First-principles data

With DFT (PBE), we obtain for AlVO4 (space group Cmmm) (remark: doubtful: the gap is so narrow that the bands may be inverted) a reciprocal of the direction-averaged inverse hole effective mass of 1.822 m0. With DFT (PBE), we obtain for Ba2ZrSnO6 (space group Fm-3m, #225) (remark: doubtful) a reciprocal of the direction-averaged inverse hole effective mass of 1.230 m0.